Calculated properties

Calculations on HfSi4C5 (I-4) with GFN1-xTB (tight binding) (remark: doubtful) yield a hole conductivity effective mass (directional harmonic mean) of 5.733 m_e.
Calculations on PbSi7C8 (P3m1) with GFN1-xTB (tight binding) yield a hole conductivity effective mass (directional harmonic mean) of 1.603 m_e.
Calculations on double perovskite barium yttrium niobate (under biaxial strain of -0.75% in the (001) plane) with DFT-r2SCAN (remark: doubtful) yield a hole conductivity effective mass (directional harmonic mean) of 1.441 m_e.
With r²SCAN+rVV10, we obtain for ZrSnS3Se (P3m1) (-0.75% biaxial strain in the (0001) plane) a hole conductivity effective mass (directional harmonic mean) of 0.331 m_e.
Calculations on InAl3N4 (Cm) (+1% uniaxial strain along [001], other dimensions held) with DFT-PBEsol (remark: doubtful) yield a hole conductivity effective mass (directional harmonic mean) of 0.764 m_e.
Calculations on PbBaCs2I6 (P4/mmm) with PBE+D3 yield a hole conductivity effective mass (directional harmonic mean) of 0.241 m_e.
Calculations on VTaSc2O8 (I-4) (under biaxial strain of -1% in the (001) plane) with DFT-PBEsol yield a hole conductivity effective mass (directional harmonic mean) of 2.074 m_e, a strain energy of 2.753 meV per atom and a mean in-plane normal stress in the tension-positive convention of -4.246 GPa.
Calculations on VTa3S10 (Amm2) with AM05 (remark: doubtful) yield a hole conductivity effective mass (directional harmonic mean) of 0.746 m_e.
With DFT-r2SCAN, we obtain for LiF (Fm-3m) (remark: doubtful) a hole conductivity effective mass (directional harmonic mean) of 2.374 m_e.
With DFT-PBEsol, we obtain for Cd2ZnSeTe2 (Imm2) (+1% biaxial strain in the (100) plane) a hole conductivity effective mass (directional harmonic mean) of 0.117 m_e, a strain energy of 1.327 meV per atom and a mean in-plane normal stress in the tension-positive convention of 0.779 GPa.
Calculations on anatase titanium(IV) oxide (I41/amd) (under 9 GPa pressure) with DFT-r2SCAN yield a hole conductivity effective mass (directional harmonic mean) of 1.412 m_e. When TiO2 (anatase, I41/amd) at ambient pressure is measured, the hole mass is 0.8 m_e (298 K).
Calculations on vacancy-ordered double perovskite cesium titanium(IV) chloride (under 1.5 GPa pressure) with DFT-PBE (remark: doubtful) yield a hole conductivity effective mass (directional harmonic mean) of 1.927 m_e.
With DFT-r2SCAN, we obtain for HfPbN2 (P4/nmm) a hole conductivity effective mass (directional harmonic mean) of 0.281 m_e.
Calculations on Pd3Mg2O8 (P63mc) with DFT-PBEsol (remark: doubtful: the k-points may have missed a band edge, or a crossing of bands) yield a hole conductivity effective mass (directional harmonic mean) of 3.829 m_e.
With vdW-DF-cx, we obtain for SnO2 (I4/m) (-0.8% uniaxial strain along [001]) (remark: doubtful) a hole conductivity effective mass (directional harmonic mean) of 7.672 m_e.
With DFT-PBEsol, we obtain for W2CaBaO8 (I-4) (under 5 GPa pressure) (remark: doubtful) a hole conductivity effective mass (directional harmonic mean) of 1.782 m_e.
Calculations on Ca2H3PO6 (P-62m) (+2.4% axial strain in the [0001] direction) with DFT-r2SCAN (remark: doubtful) yield a hole conductivity effective mass (directional harmonic mean) of 1.863 m_e.
With DFT-r2SCAN, we obtain for an atomically thin sheet of MoWS2Te2 (biaxially strained in plane by +4.8%) a hole conductivity effective mass (directional harmonic mean) of 1.909 m_e, a strain energy of 55.97 meV per atom and a mean normal membrane stress (tension positive) of 5.323 N/m.
With PBE+D3(BJ), we obtain for ordered Ga0.2Al0.8P (Imm2) (+1% axial strain in the [010] direction) a hole conductivity effective mass (directional harmonic mean) of 0.322 m_e.
Calculations on BiLiI4 (C2/m) with PBE+D3(BJ) (remark: doubtful) yield a hole conductivity effective mass (directional harmonic mean) of 2.596 m_e.
With GFN1-xTB (tight binding), we obtain for GeSi2 (P-3m1) a hole conductivity effective mass (directional harmonic mean) of 0.231 m_e.
Calculations on Sn2SO5 (C2/m) (cell parameters taken from Pb2SO5) with DFT-r2SCAN yield a hole conductivity effective mass (directional harmonic mean) of 1.987 m_e.
With r²SCAN+rVV10, we obtain for an atomically thin sheet of lead(II) titanate (PbTiO3) (remark: doubtful) a hole conductivity effective mass (directional harmonic mean) of 2.054 m_e and an average in-plane Young's modulus of the sheet of 100.8 N/m.
Calculations on ordered W0.75Mo0.25O3 (I4mm) (under biaxial strain of -1.5% in the (100) plane) with DFT-PBE (remark: doubtful: the gap is so narrow that the bands may be inverted) yield a hole conductivity effective mass (directional harmonic mean) of 1.719 m_e.